Simulation summary

| Crystal | Space group | Theory | Reflectance (450 nm) [%] | Reflectance (550 nm) [%] | Reflectance (633 nm) [%] | Reflectance (650 nm) [%] |
|---|---|---|---|---|---|---|
| cubic TaCo4Pd | F-43m | DFT-r2SCAN | 57 | 52 | 60 | 62 |
| Mg2Ga | P-62c | DFT-r2SCAN | 79 | 76 | 75 | 74 |
| tetragonal PrCu2Sn2 | P4/nmm | DFT-r2SCAN | 54 | 55 | 54 | 53 |
| tetragonal LaNi2GeAs | P4/nmm | DFT-r2SCAN | 39 | 45 | 43 | 42 |
| tetragonal Pd15AgSn4 | P4/mmm | DFT-r2SCAN | 61 | 66 | 64 | 64 |
| orthorhombic V2WFe | Pmma | DFT-r2SCAN | 56 | 57 | 61 | 61 |
| tetragonal TiTa2Rh | P4mm | DFT-r2SCAN | 47 | 56 | 64 | 64 |
| rhombohedral Cu6Zn8Ga | R-3 | DFT-r2SCAN | 54 | 69 | 69 | 70 |